When Mg3CdTe4 (P-4m2) is calculated with r²SCAN+rVV10, the mean on-site interatomic force constant (IFC) for Mg is 80 N/m, the mean on-site interatomic force constant (IFC) for Cd is 77 N/m and the mean on-site interatomic force constant (IFC) for Te is 97 N/m.
We ran r2SCAN on Ruddlesden-Popper Al2La2SrO7 and found that its conduction-band Fröhlich electron–phonon coupling constant is 2.78, its polaronic binding energy of a conduction electron is 194 meV, its electron polaron effective mass is 1.6 m0, its dimensionless Fröhlich hole–phonon coupling constant is 4.31, its binding energy E_pol of a hole polaron is 309 meV and its mean polar LO phonon energy is 67 meV.
We ran r²SCAN and HSE06 on Cr2PdSrO8 (#147) (remark: has imaginary modes) and found that its high-frequency dielectric constant is 4.44, its refraction index is 2.11, its birefringence δ is 0.187, its sub-bandgap reflectance is 0.127, its clamped-ion polarisability is 22.2 Å³ per formula unit and its maximum polar-mode LO frequency ωLO is 1002 1/cm.
We ran r2SCAN on Sr2CeO4 (Pbam) and found that its mean on-site interatomic force constant (IFC) for Sr is 128 N/m, its mean on-site interatomic force constant (IFC) for Ce is 304 N/m and its mean on-site interatomic force constant (IFC) for O is 116 N/m.
When p-type conduction in Sc2SiS (#166) is calculated with r²SCAN+SOC (remark: The undoped crystal's own electrons and holes change the coefficient by 10 μV/K or more up to 10²¹ per cm³ at 300 K, up to 10²¹ at 600 K and up to 10²¹ at 900 K, and the second set's often at heavier doping and lower temperature too. Those values, of which some even have their sign reversed, hang on the overlap, and on giving electrons and holes the same relaxation time. r2SCAN can close a real gap. HSE06 gives these bands no gap), the thermoelectric power at 300 K and a carrier density of 1e+18 cm⁻³ is -5 uV/K, the thermoelectric power at 300 K and a carrier density of 1e+19 cm⁻³ is -5 uV/K, the thermoelectric power at 300 K and a carrier density of 1e+20 cm⁻³ is -5 uV/K and the thermoelectric power at 300 K and a carrier density of 1e+21 cm⁻³ is -4 uV/K.
We ran r²SCAN+U and HSE06 on CrGaInF6 (#5) and found that its C11 is 63.7 GPa, its C12 is 38.5 GPa, its C13 is 21.3 GPa, its C22 is 68.2 GPa, its C23 is 21.1 GPa and its C33 is 32.8 GPa.
When ZnSr2N2 (#139) (calculated at 600 K) is calculated with r2SCAN, the phonon frequency below which 50% of the heat is carried is 75 1/cm and the phonon frequency below which 90% of the heat is carried is 177 1/cm.
We ran r²SCAN+rVV10 on Ba6Zn6ZrS14 (I4/mcm) (at 600 K) and found that its κph ∥ a is 0.57 W m-1 K-1, its lattice thermal conductivity along the b axis is 0.57 W m-1 K-1 and its lattice thermal conductivity along [001] is 1.0 W m-1 K-1.
When Ga4InCuSe8 (#111) is calculated with r2SCAN, the mean static relative permittivity εs is 11.1, the average polar optical phonon energy ħω_po is 27 meV and the average phonon energy ⟨ħω⟩ is 19 meV.
We ran HSE06 on SnGe3S4 (#6) and found that its high-frequency dielectric constant is 10.8, its refraction index is 3.29, its birefringence δ is 0.180, its sub-bandgap reflectance is 0.284 and its clamped-ion polarisability is 32.0 Å³ per formula unit.
When tetragonal Fe3B (I-4) is calculated with r2SCAN, the rms vibrational amplitude of iron along a single axis at T = 298 K is 0.066 Å and the rms vibrational amplitude of boron along a single axis at T = 298 K is 0.078 Å.
We ran r²SCAN+rVV10 on Zn4P6S18 (#12) (calculated at 300 K) and found that its cubic anharmonic force as a percentage of the harmonic force at classical thermal displacements is 16, its percent of heat-carrying phonon scattering due to four-phonon processes is 12 and its percentage of κ_lat carried by phonon coherences is 9.